Computed values

A neutral Ge vacancy (next to 1 Ge and 3 Si) in SiGe (space group R3m) (under +0.5% of biaxial strain in the (0001) plane ({111} on the underlying cubic axes), 32-atom cell) was studied in GGA-PBEsol, where its calculated gap between filled and empty levels equals 0.000 eV. Li₂MgPb (space group P6₃/mmc, no. 194) was studied in GGA-PBEsol, where its calculated gap between filled and empty levels equals 0.000 eV. ordered InP₀.₅As₀.₅ (space group Cm, no. 8) was studied in PBE+D3(BJ), where its calculated gap between filled and empty levels equals 0.124 eV. A substitutional P impurity at the Ge site (PGe) (site 6 of 6) in SnSi₂Ge₃ (space group Cm, no. 8) (1 in 18) was studied in GGA-PBE, where its calculated gap between filled and empty levels equals 0.000 eV. A neutral Sn vacancy (VSn) in Pb₂SnSe₃ (space group P3̄m1, no. 164) (24-atom cell) was studied in GGA-PBEsol, where its calculated gap between filled and empty levels equals 0.000 eV. Within revPBE, a neutral Cu interstitial defect (Cuᵢ) in Si (silicon) (54-atom cell) is found to have a calculated gap between filled and empty levels of 0.000 eV. A neutral Si vacancy (VSi) (site 3 of 4) in ordered Ge₀.₃₇₅Si₀.₆₂₅ (space group Amm2, no. 38) (under +1% of biaxial strain in the (100) plane ({110} on the underlying cubic axes), 32-atom cell) was studied in r²SCAN, where its calculated gap between filled and empty levels equals 0.000 eV. A substitutional S impurity at the N site (SN) in zinc-blende indium nitride (25% S) was studied in r²SCAN, where its calculated gap between filled and empty levels equals 0.000 eV. A substitutional Se impurity at the Cl site (SeCl) in Li₂ZnCl₄ (lithium tetrachlorozincate) (space group I4₁/amd, no. 141) (1 in 16) was studied in optB88-vdW, where its calculated gap between filled and empty levels equals 0.000 eV. Within GGA-PBE, a neutral Cd vacancy (site 2 of 2) in CdZn3O4 (space group P3m1) (48-atom cell) (remark: doubtful: the moment doesn't fit the electron count, so bands are partly filled on this k-mesh) is found to have a calculated gap between filled and empty levels of 0.000 eV. A substitutional Gd impurity at the Sc site (GdSc) in cubic scandium nitride (1 in 16) was studied in GGA-PBE, where its calculated gap between filled and empty levels equals 0.000 eV. Si substituting for Bi (site 3 of 4) in Bi4I3Br (space group Cm) (1 in 12) was studied in B3LYP, where its calculated gap between filled and empty levels equals 1.167 eV, its net spin moment of the cell equals 1 μB and its largest spin moment on one atom equals 0.191 μB. A substitutional Si impurity at the Tl site (SiTl) in TlBS₃ (space group P2₁/c, no. 14) (25% Si) was studied in GGA-PBEsol, where its calculated gap between filled and empty levels equals 0.110 eV. Within HSE, a substitutional N impurity at the C site (NC) (next to 4 Si) in TiSi₂C₃ (space group P6₃mc, no. 186) (16.7% N) is found to have a calculated gap between filled and empty levels of 0.000 eV. A neutral Si vacancy (VSi) (next to 1 Si and 3 Sn) in ordered Si₀.₅Ge₀.₃₇₅Sn₀.₁₂₅ (space group P3m1, no. 156) (32-atom cell) was studied in DFT-LDA, where its calculated gap between filled and empty levels equals 0.000 eV. Within GGA-PBEsol, a substitutional N impurity at the O site (NO) in Li₂PdO₂ (space group Immm, no. 71) (6.25% N) is found to have a calculated gap between filled and empty levels of 0.446 eV.